Calculated properties

r2SCAN ΔSCF on r2SCAN+rVV10 geometries predicts that a surface F atom (bonded to Hf; accepting an H bond from N; 1.7 Å below the adsorbate-free surface's top heavy atom) beside intact adsorbed HNMe2 on amorphous HfO2 with 6.7 F per nm² (coverage 0.84 per nm²) (remark: its lab check passed, but had no case like this; one small patch, and a learned potential made the glass; the surface is metastable, as it has a lower form; a bond of the surface opens) has a F 1s binding energy (referenced to the vacuum level of the adsorbate-free surface, calibrated to one measured line) of 690.45 eV.